La3Ni4Ga2 (space group C2/m), r2SCAN structure, axes b < c < a
functional: LAK + Boltzmann transport with a constant mean free path
remark: the same calculation in r2SCAN missed its lab check
ordinary weak-field Hall coefficient at 295 K (negative if electron-like) (averaged over directions): 1.93 ×10⁻¹⁰ m³/C